Formula  Case  Theory  Remark  Result
an extra C atom in amorphous Ta2N  in one cell, at the highest saddle of the easiest endless path, with nearby atoms Ta 1.99, Ta 2.12, Ta 2.21, Ta 2.30, Ta 2.31 Å away, without zero-point energy  r2SCAN  not checked against measurements; for H in metallic glasses such barriers are mostly above the measured ones; a learned potential made the glass  activation energy of permeation (per atom, from diamond) 1.23 eV; activation energy of diffusion 2.32 eV
excess hydrogen atom in a-WN  mean over cells, without zero-point energy  RPBE on rescaled r2SCAN geometries  not checked against measurements; for H in metallic glasses such barriers are mostly above the measured ones; a learned potential made the glass  activation energy of permeation (per atom, from H2 gas) 1.34 eV; activation energy of diffusion 1.43 eV